Simulation summary

Fr3Ge2Cl7 in I4/mmm / HSE / calculated minimum vertical gap between the valence and conduction bands: 1.88 eV / calculated band gap with SOC: 1.81 eV / calculated SOC-corrected minimum direct gap: 1.81 eV
monoclinic K₄Ti₄OI₁₂ in Cm / HSE / calculated minimum vertical gap between the valence and conduction bands: 1.82 eV / calculated band gap with SOC: 1.76 eV
Tl6MgBr8 in Fm-3m / HSE / calculated minimum vertical gap between the valence and conduction bands: 3.01 eV / calculated band gap with SOC: 2.75 eV / calculated SOC-corrected minimum direct gap: 2.75 eV
monoclinic Cu₁₁Mg₄O₁₅ in Pm / HSE / calculated minimum vertical gap between the valence and conduction bands: 3.06 eV
K3GdBr6 in C2 / HSE / calculated minimum vertical gap between the valence and conduction bands: 5.61 eV
orthorhombic CrThO₄(IO₃)₂ in P2₁2₁2₁ / HSE / calculated minimum vertical gap between the valence and conduction bands: 4.00 eV / calculated band gap with SOC: 3.94 eV / calculated SOC-corrected minimum direct gap: 4.00 eV
monoclinic Tb₂DyYN₄ in P2/m / HSE (remark: 4f levels left out) / calculated minimum vertical gap between the valence and conduction bands: 0.88 eV
monoclinic Ba₃Mn₂TaO₉ in C2/m / HSE / calculated minimum vertical gap between the valence and conduction bands: 1.78 eV / calculated band gap with SOC: 1.76 eV